Calculated properties

Rh at the [1-10] Σ19 (116) symmetric tilt grain boundary in bcc Mo (solute concentration at the boundary of 1 atom/0.61 nm²) was studied in PBEsol (remark: only its sign in r2SCAN was checked against measurements), where its Rice-Wang change in the work of separation per solute atom (negative if embrittling) (solute at its most stable site on either fracture surface) equals -0.09 eV.